Computed values

Calculations on gaseous OsI3 (name: osmium triiodide) with ωB97M-V//ωB97X-D3(BJ) (remark: not checked against measurements) yield a vertical ionization energy of 8.43 eV, an adiabatic ionization energy of 8.20 eV and an adiabatic electron affinity of 3.40 eV.
With r²SCAN-D4//ωB97X-D3(BJ), we obtain for gaseous As2 (name: diarsenic) (remark: this method's mean absolute error is over its lab check's limit) a vertical ionization energy of 9.75 eV.
With r²SCAN-D4//ωB97X-D3(BJ), we obtain for gaseous HfMe (name: methylhafnium) (remark: not checked against measurements) a vertical ionization energy of 6.35 eV, an adiabatic ionization energy of 6.30 eV and a vertical electron affinity of 0.28 eV.
With B2GP-PLYP-D3(BJ)//ωB97X-D3(BJ), we obtain for gaseous Co(CO)2(NO)(PH3) (name: dicarbonyl(nitrosyl)(phosphine)cobalt) (remark: not checked against measurements) a vertical ionization energy of 7.93 eV, an adiabatic ionization energy of 7.21 eV, an adiabatic electron affinity of 0.77 eV and an anion vertical detachment energy of 1.39 eV.
With ωB97M-V//ωB97X-D3(BJ), we obtain for gaseous Ag(MeCp) (name: (methylcyclopentadienyl)silver) (remark: not checked against measurements) a vertical ionization energy of 7.18 eV, an adiabatic ionization energy (the cation is rearranged) of 6.79 eV, a vertical electron affinity of 1.02 eV, an adiabatic electron affinity of 1.21 eV and an anion vertical detachment energy of 1.39 eV.
Calculations on gaseous Au(PF3) (name: (trifluorophosphine)gold) with PBE0-D3(BJ)//ωB97X-D3(BJ) (remark: not checked against measurements) yield a vertical ionization energy of 7.49 eV, an adiabatic ionization energy of 7.25 eV, a vertical electron affinity of 0.99 eV, an adiabatic electron affinity of 2.04 eV and an anion vertical detachment energy of 2.66 eV.
Calculations on gaseous GeMe3(vinyl) (name: trimethyl(vinyl)germane) with r²SCAN-D4//ωB97X-D3(BJ) (remark: not checked against measurements) yield a vertical ionization energy of 9.09 eV and an adiabatic ionization energy of 8.64 eV.
With B2GP-PLYP-D3(BJ)//ωB97X-D3(BJ), we obtain for gaseous NbF2Cl3 (name: trichlorodifluoroniobium) (remark: not checked against measurements) a vertical ionization energy of 12.29 eV, an adiabatic ionization energy of 10.66 eV, a vertical electron affinity of 1.88 eV, an adiabatic electron affinity of 2.96 eV and an anion vertical detachment energy of 3.34 eV.
With CCSD(T)//ωB97X-D3(BJ), we obtain for gaseous SeH(CF3) (name: hydrido(trifluoromethyl)selenium) a vertical ionization energy of 10.27 eV.
Calculations on gaseous BiH2 (name: bismuth dihydride) with CCSD(T)//ωB97X-D3(BJ) (remark: not checked against measurements) yield a vertical ionization energy of 8.11 eV, a vertical electron affinity of 1.24 eV, an adiabatic electron affinity of 1.28 eV and an anion vertical detachment energy of 1.25 eV.
With PBE0-D3(BJ)//ωB97X-D3(BJ), we obtain for gaseous RhH(PF3)2 (name: hydridobis(trifluorophosphine)rhodium) (remark: not checked against measurements) a vertical ionization energy of 8.84 eV, an adiabatic ionization energy of 7.92 eV, a vertical electron affinity of 1.18 eV, an adiabatic electron affinity of 1.76 eV and an anion vertical detachment energy of 2.42 eV.
Calculations on gaseous As(SH)2 (name: bis(sulfanyl)arsenic) with B2GP-PLYP-D3(BJ)//ωB97X-D3(BJ) (remark: not checked against measurements) yield a vertical ionization energy of 7.47 eV, an adiabatic ionization energy of 7.37 eV, a vertical electron affinity of 0.94 eV, an adiabatic electron affinity of 1.70 eV and an anion vertical detachment energy of 1.98 eV.